| compound | symmetry | system | functional | remark | mean atomic volume [Å3/atom] |
|---|---|---|---|---|---|
| WMoO4 | Cmmm | +1.5% uniaxial strain along [010] | DFT (PBE) | - | 11 |
| In3BN4 | No. 156 | - | DFT (PBEsol) | - | 13 |
| magnesium scandium hafnium oxide (MgSc2HfO6) | No. 164 | - | MACE-MPA-0 (machine-learned potential) | doubtful: it relaxed to a cell whose proportions differ from the given one's by over 8% | 13 |
| tantalum titanium tungsten nitride (Ta3Ti2WN6) | No. 143 | - | DFT (PBE) | - | 11 |
| titanium rhenium telluride (TiReTe4) | No. 187 | at 4 GPa | r2SCAN+rVV10 | - | 25 |
| intermetallic CoCu | No. 166 | +1.5% uniaxial strain along [11-20] | MACE-MPA-0 (machine-learned potential) | - | 12 |
| bismuth antimonide (BiSb) | No. 160 | - | DFT (PBEsol) | - | 32 |
| NbNBr | No. 31 | - | DFT (PBEsol) | - | 22 |